CH3-precovered (7.1 nm⁻²), Al-terminated Al3Ti(110) with adsorbed TiBr4, 1.4 nm² cell
functional: rev-vdW-DF2
remark: the layer has a lower arrangement that the search missed; the search may have missed a lower arrangement of the layer; the layer is metastable; a rough estimate, and no saddle
E_pen through the adlayer (relative to the gas phase): 1.10 eV

H2 adsorbed on the Rh(111) surface precovered with 11.9 × 10^14 F atoms/cm², 1.01 nm² cell
functional: RPBE//rev-vdW-DF2
remark: a rough estimate, and no saddle
E_pen through the adlayer (relative to the gas phase): 0.50 eV

Si3H8 adsorbate on Si-terminated NbSi2(10-12) bearing 6.5 Br atoms nm⁻², 1.53 nm² cell
functional: optB88-vdW//rev-vdW-DF2
remark: a rough estimate, and no saddle
E_pen through the adlayer (relative to the gas phase): 0.61 eV

AlI3 on Al-terminated theta-phase CuAl2(001) with a preadsorbed chlorine density of 8.2 × 10¹⁴ atoms/cm², 1.46 nm² cell
functional: rev-vdW-DF2
remark: a rough estimate, and no saddle
E_pen through the adlayer (relative to the gas phase): 0.17 eV

H2 adsorbed on Ru/Si-terminated CsCl-type RuSi(110) precovered with 15.4 F per nm², 0.97 nm² cell
functional: r2SCAN+rVV10//rev-vdW-DF2
remark: the layer has a lower arrangement that the search missed; the search may have missed a lower arrangement of the layer; may include a further rebuilding of the surface; the layer is metastable; a rough estimate, and no saddle
E_pen through the adlayer (relative to the gas phase): 0.89 eV